{"formula": "hydrogen-terminated silicon (110) surface with one H atom on each topmost Si", "case": "reaction Si-H* + SnCl4 → Si-Cl* + SnHCl3, 1.25 nm² surface unit cell", "xc": "rev-vdW-DF2//r2SCAN+rVV10", "remark": "r2SCAN+rVV10 missed its lab check on barriers", "activation barrier from the adsorbed state [eV]": 1.26, "transition-state energy relative to the separated reactants [eV]": 0.92}
{"formula": "amorphous SiO2 with 4.1 OH per nm²", "case": "reaction C2H5O* + H* → EtOH at a full inhibitor layer of ethanol (bound by EtOH + OH* → C2H5O* + H2O; 3.4 per nm²), 1.45 nm² cell", "xc": "ωB97M-V//r2SCAN+rVV10", "remark": "r2SCAN+rVV10 missed its lab check on layers' densities and losses; a lower path may exist; one patch of a glass that a learned potential made; the products lie above the transition state; the slab has a lower form", "activation energy (E_act) [eV]": 1.69}
{"formula": "non-crystalline MgAl2O4", "case": "reaction Al-O + H2O → Al-OH + H-O of one molecule with one Al-O bond, one typical bond, r = 1.78 Å, θ(Al–O–Al) = 112°/117° to it, nearest neighbors of attacked Al: 4 O, of leaving O: 3 Al", "xc": "PBE0-D3(BJ) on r2SCAN+rVV10 geometries", "remark": "barely checked against measurements; a learned potential made the glass; other bonds change too; probably about 0.2 eV too low, to judge by coupled cluster on molecules; the search is unsure in glasses with a metal; includes the molecule's move from another atom, where it may react more easily; the attacked bond doesn't fully break; a higher saddle may lie on the way", "activation barrier ΔE‡ referenced to the molecule's most stable precursor state at the bond [eV]": 1.29}
{"formula": "(0001)-oriented Ru with a (2×2) superstructure of hcp-bound O (one O per four surface Ru atoms)", "case": "reaction MoOCl4 → MoCl4* + O*, 1.01 nm² surface unit cell", "xc": "RPBE//r2SCAN+rVV10", "remark": "r2SCAN+rVV10 missed its lab check on barriers; a higher saddle may lie on the way", "activation barrier from the adsorbed state [eV]": 0.68, "transition-state energy relative to the separated reactants [eV]": -0.15}
{"formula": "Ge(111) surface with each topmost Ge atom bonded to one H atom", "case": "etch step (*Ge)3GeH + HF(g) + H2O(g) → (*Ge)3GeF + H2(g) + H2O(g) (HF replacing H, with H2O as the proton's relay), 1.25 nm² supercell", "xc": "HSE06-D3(BJ)//r2SCAN+rVV10", "remark": "r2SCAN+rVV10 missed its lab check on barriers", "activation energy from the adsorbed state [eV]": 1.59, "transition-state energy relative to the separated reactants [eV]": 0.95, "E_a,rev (from adsorbed products) [eV]": 1.54}
{"formula": "amorphous Si3N4 substrate covered with NH2 at 4.3 per nm² and NH at 4.3 per nm²", "case": "etch step (*N)2(*NH)SiF + HF(g) + H2O(g) → (*N)(*NH)SiF2 + *NH + H2O(g) (HF breaking the Si-N back bond (to *N), with H2O as the proton's relay), Si site with initial bond lengths Si-F 1.61 Å and Si-N 1.70, 1.78, 1.82 Å, breaking the 1.78 Å bond, 1.16 nm² cell", "xc": "RPBE//r2SCAN+rVV10", "remark": "r2SCAN+rVV10 missed its lab check on barriers; a lower path may exist; its edge-sharing tetrahedra may be unusually reactive; one patch of a glass that a learned potential made; one site of one small amorphous model; the surface is metastable, as it has a lower form", "activation energy from the adsorbed state [eV]": 1.82, "transition-state energy relative to the separated reactants [eV]": 1.14, "E_a,rev (from adsorbed products) [eV]": 1.95}
{"formula": "2×1-reconstructed Si(001), otherwise H-terminated", "case": "reaction SiH3CH3(g) → SiH3* + CH3* (dissociative adsorption) at the two atoms of one dimer (bare Ge and bare Ge), surface cell area 2.36 nm²", "xc": "ωB97M-V//r2SCAN+rVV10", "remark": "r2SCAN+rVV10 missed its lab check on barriers", "activation energy from the adsorbed state [eV]": 1.54, "transition-state energy relative to the separated reactants [eV]": 0.97, "ΔE‡_rev [eV]": 2.82, "ΔE‡_overall, largest rise from any state to a subsequent one [eV]": 1.54}
{"formula": "organosilicate glass (SiCOH) with CH3/Si = 2/3 (Si27C18O45H54 model)", "case": "reaction Si-CH3 + NH3 → Si-NH2 + CH4 of one molecule with one Si-CH3 bond, for the bond that gave the lowest TS in the search", "xc": "PBE0-D3(BJ) on r2SCAN+rVV10 geometries", "remark": "barely checked against measurements; the glass is a bond-switching model; probably about 0.2 eV too low, to judge by coupled cluster on molecules", "activation barrier ΔE‡ referenced to the molecule's most stable precursor state at the bond [eV]": 1.54}
{"formula": "LaF3(0001)", "case": "ligand transfer F* + SiCl4 → Cl* + SiFCl3, which hands Cl to a top La atom (originally bonded to 9 F; already with 1 Cl in place of as many F), surface unit cell of 1.33 nm²", "xc": "HSE06-D3(BJ)//r2SCAN+rVV10", "remark": "r2SCAN+rVV10 missed its lab check on barriers; other bonds change too; the barrier may be largely the molecule's release from another site", "activation energy from the adsorbed state [eV]": 0.41, "transition-state energy relative to the separated reactants [eV]": -0.35, "reverse activation barrier relative to the adsorbed products [eV]": 1.03, "overall barrier including desorption (largest rise from any state to a later one) [eV]": 0.73}
{"formula": "non-crystalline Al2O3", "case": "reaction Al-O + H2O → Al-OH + H-O of one molecule with one Al-O bond, one typical bond, r = 1.78 Å, θ(Al–O–Al) = 129°/136° to it, nearest neighbors of attacked Al: 5 O, of leaving O: 3 Al", "xc": "rev-vdW-DF2 on r2SCAN+rVV10 geometries", "remark": "barely checked against measurements; a learned potential made the glass; other bonds change too; probably about 0.2 eV too low, to judge by coupled cluster on molecules; the search is unsure in glasses with a metal; includes the molecule's move from another atom, where it may react more easily; the attacked bond doesn't fully break; a higher saddle may lie on the way", "activation barrier ΔE‡ referenced to the molecule's most stable precursor state at the bond [eV]": 1.65}
{"formula": "non-crystalline HfO2", "case": "reaction Hf-O + H2O → Hf-OH + H-O of one molecule with one Hf-O bond, one typical bond, r = 2.48 Å, θ(Hf–O–Hf) = 96°/138° to it, nearest neighbors of attacked Hf: 7 O, of leaving O: 3 Hf", "xc": "rev-vdW-DF2 on r2SCAN+rVV10 geometries", "remark": "barely checked against measurements; a learned potential made the glass; other bonds change too; probably about 0.2 eV too low, to judge by coupled cluster on molecules; the search is unsure in glasses with a metal; includes the molecule's move from another atom, where it may react more easily; next to no barrier is left with zero-point energy", "activation barrier ΔE‡ referenced to the molecule's most stable precursor state at the bond [eV]": 0.00}
{"formula": "bare Mo(110)", "case": "reaction [CH3S]* + MoO2Cl2 → Cl* + [CH3S]MoO2Cl at a full inhibitor layer of methanethiol (bound by MeSH → CH3S* + ½ H2; 7.8 per nm²), 1.54 nm² cell", "xc": "rev-vdW-DF2//r2SCAN+rVV10", "remark": "not checked against measurements; an unconfirmed saddle; the adsorbed precursor is ionized, so this holds only at about one per cell", "activation barrier from the adsorbed state [eV]": 1.84}
{"formula": "clean (100) surface of TiN", "case": "reaction CH3S* → CH3* + S* at a full inhibitor layer of methanethiol (bound by MeSH → CH3S* + ½ H2; 6.2 per nm²), 1.78 nm² surface unit cell", "xc": "optB88-vdW//r2SCAN+rVV10", "remark": "r2SCAN+rVV10 missed its lab check on layers' densities and losses", "activation energy (E_act) [eV]": 1.75}
{"formula": "GaN(10-10) surface terminated by one NH2 per top-layer Ga and one H per top-layer N", "case": "reaction N-H* + GaMe3 → N-GaMe2* + CH4 (first ligand exchange), surface cell area 0.99 nm²", "xc": "HSE06-D3(BJ)//r2SCAN+rVV10", "remark": "r2SCAN+rVV10 missed its lab check on barriers; a higher saddle may lie on the way", "activation energy from the adsorbed state [eV]": 1.49, "transition-state energy relative to the separated reactants [eV]": 0.28, "E_a,rev (from adsorbed products) [eV]": 1.89, "overall energy barrier including desorption (largest rise from any state to a later one) [eV]": 1.49}
{"formula": "bare MgO(100)", "case": "etch step CH3Cl(g) → CH3 (on 1 O) + Cl (on 1 Mg) (CH3Cl breaking its C-Cl bond), 1.41 nm² cell", "xc": "r2SCAN+rVV10", "remark": "not checked against measurements", "activation energy from the adsorbed state [eV]": 1.75, "transition-state energy relative to the separated reactants [eV]": 1.35, "backward activation energy E_a,b [eV]": 1.73, "effective activation energy E_a,eff (greatest rise from any state to any later state) [eV]": 1.75}
{"formula": "In0.5Ga0.5P(001)-2×2:H", "case": "reaction Al(CH3)3(g) + H* → Al(CH3)2* + CH4(g) (exchange with a surface group; the molecule's C atom bonds to the surface group's H atom, and the rest of the molecule stays on the surface) at a surface P atom, a single H on every dimer, surface cell of 1.28 nm²", "xc": "HSE06-D3(BJ)//r2SCAN+rVV10", "remark": "not checked against measurements; one random arrangement of the alloy", "activation energy from the adsorbed state [eV]": 0.90, "transition-state energy relative to the separated reactants [eV]": -0.44, "E_a,rev (from adsorbed products) [eV]": 0.95}